Simulation summary

Q: What does DD-PBE0 on HSE06 geometries give for a substitutional gold impurity at the magnesium site (Au_{Mg}) in cubic magnesia (Fm3̄m, cubic) (charge 0, spin 1/2, about D4h symmetry, nucleus: Mg with 6 O at 1.93 to 2.13 Å, 4.3 Å from the atom with the most spin, mean of 2 alike)?
A: The quadrupole coupling eQVzz/h of ²⁵Mg is -11.1 MHz and the net spin on the atom (in its Voronoi cell) is -0.001 electrons.

Q: What does rev-vdW-DF2 give for adsorbed Si₂Cl₆ → adsorbed SiCl₂SiCl₃ + adsorbed Cl on Ni/Si-terminated NiSi(111) bearing 1.9 Me-amd ligands per nm² (1.54 nm² cell, Me-amd: N,N'-dimethylacetamidinate) (remark: this method missed its lab check on clean surfaces' barriers; the search may have missed a lower arrangement of the layer; the clean surface's cell may differ in width)?
A: The energy of the transition state less that on the clean surface, both relative to the gas is -0.03 eV.

Task: estimate the PBEsol on r2SCAN geometries result for zirconium diffusing by the vacancy mechanism in tetragonal Ru₂Al₃ (I4/mmm, tetragonal) (begun from Zr on an Ru site and an Ru vacancy, lowest pair configuration with Zr relocated to an Al site) (remark: not checked against measurements; activation energies built on it missed their lab check).
Answer: migration barrier (within the (001) plane) 3.02 eV, upper bound on the migration barrier (in all three dimensions) 6.77 eV and top of the highest hop in which the guest moves (above the lowest guest-vacancy pair) 3.02 eV

Task: estimate the r2SCAN+rVV10 result for one Ne atom on free-standing pristine monolayer InSe.
Answer: zero-point correction to the energy relative to the free gas (at the transition state for passing through) 0.041 eV

Q: What does r2SCAN+rVV10 give for the etch step *RuOCl2 + *Cl → RuOCl3(g) (the Ru is an adatom, and takes Cl from the terrace) on Ru(101̄0) with its terrace covered by 1.1 Cl per nm² (surface unit cell of 0.92 nm²) (remark: r2SCAN+rVV10's magnetism here may be an artefact)?
A: The Bader charge of the reacting Cl atom at the transition state is -0.49 e.

Q: What does r2SCAN ΔSCF on r2SCAN+rVV10 geometries give for a surface Ti atom (bonded to 8 Si, and to Br of the adsorbate; 0.1 Å above the adsorbate-free surface's top heavy atom; one of 2 alike) beside intact adsorbed TiBr4 on bare TiSi₂ (001) substrate (C54 phase) (surface coverage 0.64 nm⁻²) (remark: its lab check passed, but had no case like this; the thin slab distorts; the surface is metastable, as it has a lower form; partly dissociated, with a bond stretched by over 18%; its calibration, in a metal, may not carry over)?
A: The core-level Ti 2p3/2 binding energy (from the Fermi level, calibrated to one measured line) is 454.07 eV.

Q: What does TASK on r2SCAN geometries give for BN in the cubic F-43m structure with 6.25% of the N atoms replaced by C (5.3×10²¹ cm⁻³) (regularly spaced neutral dopants, constrained to the pristine r2SCAN cell, no SO coupling) (remark: not checked against measurements)?
A: The number of free holes per dopant is 1.

Task: estimate the RPBE on rescaled r2SCAN geometries result for the bound He–vacancy pair, with the vacancy on the Al site, in cubic IrAl (Pm3̄m, cubic) (He coordinated by 8 Ir and 6 Al) (remark: not checked against measurements; the real crystal is probably full of vacancies, unlike this ideal one).
Answer: binding energy of interstitial He to the vacancy (positive if they attract, without zero-point energy) 4.00 eV and binding energy of interstitial He to the vacancy (positive if they attract, with zero-point energy from r2SCAN) 4.04 eV

Task: estimate the r2SCAN-D4/SMD//B3LYP-D4 result for Si–O bond cleavage in the silicon oxynitride cluster model Si(OSiH₃)₂(NH₂)-OSiH₃ by H₃PO₄ in aqueous solution (3 added explicit waters, c(etchant) = 1 mol/L, associative path instead of the lowest path located) (remark: this method missed its lab check; rough, as a constrained structure stands in for a saddle).
Answer: Gibbs energy barrier at 25 °C (largest rise from the reactants or any minimum reached first) 50.5 kJ/mol

Q: What does r2SCAN give for a Zn atom (bonded to 4 O; 3.72 Å from the defect) at an O vacancy holding one H (charge -1; as H on metal; the missing O was bonded to 2 In and 1 Zn; nearest metals Zn at 1.9 Å, In at 2.1 Å, In at 2.2 Å, Zn at 2.6 Å and Zn at 2.9 Å) in amorphous In-Zn-O with In:Zn = 1:3 (remark: such values missed their lab check; a learned potential made the glass; it may ionize in a larger cell; metals trap two of the electrons, and in HSE06 such forms are almost never as stable as charge +1)?
A: The quadrupole coupling C_Q of ⁶⁷Zn is 18.8 MHz and the field-gradient asymmetry η is 0.89.

Q: What does harmonic transition-state theory on optB88-vdW//rev-vdW-DF2 give for the Al(C₂H₅)₃I* + Cu* → Al(C₂H₅)₂I* + Cu(C₂H₅)* step on Al/Cu-terminated η2-phase CuAl(001) in the b < c < a axis setting (remark: the same calculation in rev-vdW-DF2 missed its lab check on barriers; the path's real top is probably higher; only an estimate, as no saddle converged)?
A: The log10 of the forward rate constant in s⁻¹ (200 °C, per site at unit coverages) is 4.6, the log10 of the forward rate constant in s⁻¹ (300 °C, per site at unit coverages) is 6.0, the log10 of the forward rate constant in s⁻¹ (400 °C, per site at unit coverages) is 7.0 and the log10 of the backward rate constant in s⁻¹ (300 °C, per site at unit coverages) is -0.3.

Q: What does r2SCAN give for interstitial Zn near the interface of amorphous Al2O3 on amorphous InGa3Zn2O8 (4.8 Å into the amorphous Al2O3 from interface 2, bonded to 4 O at charge +2) (remark: one site in one model; shallow levels aren't counted)?
A: The stable charge across the gap of amorphous InGa3Zn2O8 is 2 e.

Task: estimate the r2SCAN on r2SCAN+rVV10 geometries result for HfS₂, P-3m1 phase, with 11.1% of Hf replaced by V (1.7 × 10^21 cm^-3) (non-SOC calculation, bulk layered phase, ordered array of charge-neutral dopants, undoped lattice constants from r2SCAN+rVV10) (remark: not checked against measurements).
Answer: shift on doping of the lowest level into which the conduction band edge splits (minority spin) -0.151 eV, spectral weight of the lowest level into which the conduction band edge splits (minority spin) 60 %, shift on doping of the second-lowest level into which the conduction band edge splits (minority spin) 0.226 eV and spectral weight of the second-lowest level into which the conduction band edge splits (minority spin) 34 %

Task: estimate the PBE0-D3(BJ) on r2SCAN+rVV10 geometries result for the reaction Ge-S + HBr → Ge-Br + H-S of one molecule with one Ge-S bond in a-GeS₂ (attack on the Ge of an GeS4 unit at one 2.21 Å bond chosen for a low saddle point, leaving S shared by 2 Ge with a bridging angle of 99°) (remark: a learned potential made the glass).
Answer: calculated gap of the cell at Γ (before the molecule comes) 3.29 eV and calculated gap of the cell at Γ (with the molecule beside it, before it reacts) 3.33 eV

Task: estimate the HISS result for near-interface Si_Hf in an a-HfO₂/a-In₃GaZn₂O₈ stack (2.5 Å deep in the a-HfO₂ layer measured from interface 1, bonded to 8 O) (remark: one site in one model; shallow levels aren't counted).
Answer: stable charge with the Fermi level at the VBM of amorphous In3GaZn2O8 4 e and stable charge with the Fermi level at the CBM of amorphous In3GaZn2O8 0.00 e

Q: What does HSE06 give for a substitutional manganese impurity at the hafnium site (Mn_{Hf}) in HZO (Pc, monoclinic) (polar orthorhombic phase, Hf and Zr in alternate (001) planes, charge -1, spin 2, about C1 symmetry, nucleus: Mn with 6 O at 1.93 to 2.44 Å, part of the defect and with the most spin) (remark: transition-metal guests' couplings missed their lab check; the orbital term is left out, and may be large)?
A: The principal ⁵⁵Mn hyperfine value (smallest in size) is -50.0 MHz, the principal ⁵⁵Mn hyperfine value (middle in size) is -140 MHz, the principal ⁵⁵Mn hyperfine value (largest in size) is -142 MHz and the core-polarization part of the isotropic ⁵⁵Mn hyperfine coupling is -249 MHz.

Q: What does PBEsol give for (Li, In)-codoped w-ZnO with Li on 25% and In on 25% of cation sites (zero external stress, single Zn₂₄Li₁₂In₁₂O₄₈ SQS cell, concerted ferroelectric switching via layered hexagonal geometry) (remark: the same calculation in r2SCAN+rVV10 missed its lab check; real films switch at far lower fields)?
A: The intrinsic coercive field from the path's steepest slope (forward) is 6.5 MV/cm and the intrinsic coercive field from the path's steepest slope (backward) is 7.0 MV/cm.

Q: What does B3LYP-D4/C-PCM give for TS1 for hydrolysis of the Si-N bond by water in the silicon nitride cluster Si(NH₂)₃-NH₂, aqueous (6 further explicit waters, in pure water, associative path; at this point: Si-O forms)?
A: The Si-N distance (bond to the leaving group) is 1.722 Å, the magnitude of the imaginary frequency is 129 cm-1, the Si-O distance (forming bond) is 2.606 Å and the angle between the forming bond and the bond to the leaving group is 76 degrees.

Q: What does HISS + one-dimensional multiphonon theory with HSE06 coupling give for a substitutional palladium impurity at the titanium site (Pd_{Ti}) in antiferrodistortive strontium titanium oxide (total magnetization (μB): 1 for q = -1, 2 for q = -2) (remark: the carrier changes its orbital on the way; depends on the cell's size; may include a distortion of the host itself; from an extrapolated curve; other routes probably dominate; such values missed their lab check badly, and real capture can be far faster)?
A: The direct multiphonon capture cross-section at 300 K (hole capture at charge -2) is 8.1e-19 cm².

Q: What does r2SCAN give for an O atom (bonded to 2 In and 1 Ga; 3.26 Å from the defect) at an O vacancy with one H 3.9 Å away (charge -1; as H on metal; the missing O was bonded to 2 In and 1 Zn; the metals nearest to the vacant site are Ga at 1.1 Å, Zn at 1.8 Å, Zn at 2.0 Å, In at 3.3 Å and Zn at 3.4 Å) in amorphous In-Ga-Zn-O (In:Ga:Zn = 3:1:1) (remark: such values missed their lab check; a learned potential made the glass; it may ionize in a larger cell; metals trap two of the electrons, and in HSE06 such forms are almost never as stable as charge +1)?
A: The quadrupole coupling C_Q of ¹⁷O is -3.67 MHz and the field-gradient asymmetry η is 0.69.

Task: estimate the r2SCAN+rVV10 result for the reaction Mg-O + NH3 → Mg-NH2 + H-O of one molecule with one Mg-O bond in a-CaMgSi₂O₆ (at one 1.96 Å bond picked as typical, with the attacked Mg bonded to 4 O, and the leaving O to 1 Si, 1 Mg and 1 Ca at angles of 104° and 127° to the bond, at the transition state) (remark: a learned potential made the glass; other bonds change too; the attacked bond doesn't fully break).
Answer: imaginary wavenumber with the rest of the glass held still 400 cm-1, distance from the attacked Mg to the leaving O 2.26 Å, distance from the attacked Mg to the molecule's N 2.12 Å, distance from the molecule's N to the transferred H 1.84 Å and distance from the leaving O to the transferred H 0.99 Å

Task: estimate the r2SCAN result for an O atom (bonded to 3 Zn; 3.72 Å from the defect) at interstitial H (charge -1; as H on metal; nearest metals Zn at 1.6 Å, Zn at 1.8 Å, Zn at 3.1 Å, Zn at 3.2 Å and Ga at 3.3 Å) in amorphous Ga-Zn oxide (Ga:Zn = 1:5) (remark: such values missed their lab check; a learned potential made the glass; usually not the lowest form at this charge).
Answer: quadrupole coupling C_Q of ¹⁷O 4.72 MHz and field-gradient asymmetry η 0.27

Q: What does r2SCAN+rVV10 on rescaled r2SCAN geometries give for diffusion of interstitial iodine in trigonal Ni₂Al₃ (P3̄m1, trigonal) (at the energy minimum I displaces one Al atom and sits on its lattice site) (remark: not checked against measurements; the lowest interstitial has a host atom off its site, which may take a high barrier to reach; in the undisturbed crystal it would dissolve less, bind to vacancies much more strongly and perhaps move faster; reaching this path from the most stable site may cost more)?
A: The migration barrier for diffusion in three dimensions (without zero-point energy) is 1.56 eV and the migration barrier for diffusion in three dimensions (with zero-point energy from r2SCAN) is 1.55 eV.

Task: estimate the TASK on r2SCAN geometries result for Te-substituted AlP (F-43m, 3.12% Te occupancy on the P site, 7.6×10²⁰ cm⁻³) (regularly spaced neutral dopants, constrained to the pristine r2SCAN cell, no SO coupling) (remark: the same calculation in HSE06 missed its lab check; the Fermi level is uncertain).
Answer: Fermi level above the valence band edge 2.767 eV